Calculated properties

With r2SCAN, we obtain for the nitrogen–nitrogen complex (N_C–N_i) in 4H-SiC (4H polytype, charge +1, Cs symmetry, local vibrational mode: the highest of 5, mainly a stretch of C-N) a change in harmonic vibrational wavenumber upon ¹⁵N labeling of both ¹⁴N atoms in the defect of -19.8 cm^-1 and a harmonic wavenumber shift on replacing ¹²C with ¹³C at a neighboring site 1.39 Å from the defect N atom of -27.0 cm^-1.